We ran HSE06 hybrid DFT on Ta<sub>5</sub>Zn (space group No. 189) and found that its lowest q = 0 optical phonon frequency ν<sub>opt</sub> (minus sign if imaginary) is -50.76 1/cm.
When TiNiCuIn (space group F-43m) is calculated with HSE06 hybrid DFT, the lowest q = 0 optical phonon frequency ν<sub>opt</sub> (minus sign if imaginary) is 135.0 1/cm.
When Sr<sub>2</sub>CuO<sub>2</sub>Cl (space group No. 166) is calculated with DFT (PBEsol), the lowest q = 0 optical phonon frequency ν<sub>opt</sub> (minus sign if imaginary) is 57.93 1/cm, the average lattice thermal conductivity at 300 K is 3.993 W/m·K, the lattice thermal conductivity perpendicular to the c axis at 300 K is 4.251 W/m·K, the c-axis κ<sub>lat</sub> at 300 K is 3.476 W/m·K, the average lattice thermal conductivity of the isotopically pure crystal at 300 K is 4.029 W/m·K and the direction-averaged optical dielectric constant is 3.751.
When GaNbO<sub>4</sub> (space group No. 12) is calculated with r2SCAN meta-GGA, the lowest q = 0 optical phonon frequency ν<sub>opt</sub> (minus sign if imaginary) is 110.8 1/cm, the average lattice thermal conductivity at 300 K is 9.126 W/m·K and the average lattice thermal conductivity of the isotopically pure crystal at 300 K is 9.143 W/m·K.
We ran rVV10 on TlCdFBr<sub>2</sub> (space group No. 11) (-1% biaxial strain in the (001) plane) and found that its lowest q = 0 optical phonon frequency ν<sub>opt</sub> (minus sign if imaginary) is 34.16 1/cm.
When Al<sub>4</sub>GaSb<sub>4</sub>As (space group No. 44) is calculated with DFT (PBEsol), the lowest q = 0 optical phonon frequency ν<sub>opt</sub> (minus sign if imaginary) is 47.56 1/cm.
When Ti4NiCu (space group P4/mmm) is calculated with PET-OMat-S (machine-learned potential), the lowest q = 0 optical phonon frequency ν<sub>opt</sub> (minus sign if imaginary) is 111.2 1/cm.
We ran r²SCAN+rVV10 on Zr<sub>2</sub>HfNbSe<sub>8</sub> (space group No. 12) (+2% biaxial strain in the (100) plane, other dimensions held) and found that its lowest q = 0 optical phonon frequency ν<sub>opt</sub> (minus sign if imaginary) is 58.19 1/cm.
We ran r2SCAN meta-GGA on Pt<sub>2</sub>Cu<sub>5</sub>Ni (space group No. 139) and found that its lowest q = 0 optical phonon frequency ν<sub>opt</sub> (minus sign if imaginary) is 66.12 1/cm.
When cubic TiAl<sub>3</sub> (+1% uniaxial strain along [110], other dimensions held) is calculated with HSE12s, the lowest q = 0 optical phonon frequency ν<sub>opt</sub> (minus sign if imaginary) is 265.4 1/cm.
We ran r²SCAN+D3(BJ) on ZrNb<sub>2</sub>Se<sub>4</sub>Te<sub>2</sub> (space group No. 156) and found that its lowest q = 0 optical phonon frequency ν<sub>opt</sub> (minus sign if imaginary) is 22.19 1/cm.
When GaCoF<sub>6</sub> (space group No. 148) is calculated with MACE-MPA-0 (machine-learned potential), the lowest q = 0 optical phonon frequency ν<sub>opt</sub> (minus sign if imaginary) is 97.07 1/cm.
When Ti2CSi (space group P63/mmc) (+1.5% biaxial strain in the (0001) plane, other dimensions held) is calculated with HSE06 hybrid DFT, the lowest q = 0 optical phonon frequency ν<sub>opt</sub> (minus sign if imaginary) is 118.2 1/cm.
We ran DFT (PBEsol) on HfTiN<sub>2</sub>S (space group No. 107) (-0.5% biaxial strain in the (001) plane) and found that its lowest q = 0 optical phonon frequency ν<sub>opt</sub> (minus sign if imaginary) is 55.95 1/cm.
When Li<sub>4</sub>SrSb<sub>2</sub> (space group No. 166) (+1.5% shear strain between [1-100] and [0001]) is calculated with PET-OMat-S (machine-learned potential), the lowest q = 0 optical phonon frequency ν<sub>opt</sub> (minus sign if imaginary) is 62.89 1/cm.
When MnPtNi<sub>2</sub> (space group No. 123) is calculated with HSE06 hybrid DFT, the lowest q = 0 optical phonon frequency ν<sub>opt</sub> (minus sign if imaginary) is 143.8 1/cm.